formula	symmetry	functional	bulk modulus [GPa]
BiTi₂O₆	P3̄1m	r2SCAN meta-GGA	171